PET-MAD-S 1.6 (machine-learned potential) gives neutral hydrogen in an interstitial position in W [Im-3m] (supercell size: 32 atoms, reference: pure elements) a formation enthalpy of 1.11 eV.

GGA-PBEsol gives a neutral Zr-on-Nb antisite in ZrNb2 [Fd-3m] (24-atom cell, Zr-rich) a formation enthalpy of 0.54 eV.

LDA predicts that a neutral nitrogen vacancy in Nb$_{3}$CN$_{2}$ [P-6m2] (supercell size: 24 atoms, reference: pure elements) (remark: doubtful: it includes the strain energy of another functional's geometry) has a formation enthalpy of 4.38 eV.

GGA-PBEsol predicts that a neutral titanium vacancy in titanium tantalum silicide TiTaSi$_{4}$ [P2$_{1}$/m] (supercell size: 24 atoms, reference: pure elements) (remark: doubtful: it includes the strain energy of another functional's geometry) has a formation enthalpy of 2.13 eV.